Simulation summary

When TaTl3S2 [P-6m2, No. 187] is calculated with r²SCAN+rVV10, from the optical spectrum, the intraband plasma frequency is 5.62 eV. We ran r²SCAN+rVV10, from the optical spectrum on Pt2IrNi2 [C2/m, No. 12] and found that its intraband plasma frequency is 5.00 eV. When CsBa5Ta4Nb2O18 [Pmmm] (wavelength: 633, thickness: 10) is calculated with PBEsol, from the optical spectrum, the intraband plasma frequency is 4.12 eV. When Cs2Rb4O [I41/acd] (wavelength: 633, thickness: 10) is calculated with PBEsol, from the optical spectrum, the intraband plasma frequency is 2.12 eV. When LiSrO [P4/nmm] (wavelength: 633, thickness: 10) is calculated with PBEsol, from the optical spectrum, the intraband plasma frequency is 2.75 eV. We ran r²SCAN+D4, from the optical spectrum on Y2NBrF [P-3m1, No. 164] and found that its intraband plasma frequency is 3.53 eV. We ran r²SCAN, from the optical spectrum on Li4Bi3 [P4/mmm] and found that its intraband plasma frequency is 6.21 eV. We ran r²SCAN, from the optical spectrum on Ni2SrKH6 [Fm-3m, No. 225] and found that its intraband plasma frequency is 3.01 eV. We ran r²SCAN, from the optical spectrum on Sn2S3 [R-3m, No. 166] and found that its intraband plasma frequency is 2.81 eV. We ran r²SCAN+rVV10, from the optical spectrum on Pt3Te8 [R-3] and found that its intraband plasma frequency is 3.97 eV. When Tl2CdTaS2 [R3m] is calculated with r²SCAN+rVV10, from the optical spectrum, the intraband plasma frequency is 5.49 eV. When Sn2MnSb3Te2 [R-3m, No. 166] is calculated with r²SCAN, from the optical spectrum, the intraband plasma frequency is 4.07 eV.